Fe on Ga's site next to interstitial N in wurtzite GaN in P63mc (charge -1, spin 3/2, about Cs symmetry, nucleus: Ga with 4 N at 1.86 to 1.94 Å, 3.35 Å from the atom with the most spin, mean of 2 alike) was studied in DD-PBE0 on HSE06 geometries (remark: the isotropic part lacks core polarization), where its gallium-69 contact hyperfine constant equals 19.3 MHz and its dipolar hyperfine coupling T(⁶⁹Ga) (A∥ = A_iso + 2T) equals 1.17 MHz.
Within DD-PBE0 on HSE06 geometries, calcium substituting for gallium paired with indium substituting for gallium (Ca_Ga–In_Ga) in β-gallia in C2/m, monoclinic (charge +1, spin 1, on the Ga site with 6 O at a mean 2.00 Å and the Ga site with 6 O at a mean 2.00 Å, about C1 symmetry, nucleus: Ga with 6 O at 1.93 to 2.07 Å, 5.26 Å from the atom with the most spin) (remark: the isotropic part lacks core polarization) is found to have a gallium-69 contact hyperfine constant of -22.0 MHz and a dipolar hyperfine coupling T(⁶⁹Ga) (A∥ = A_iso + 2T) of -0.31 MHz.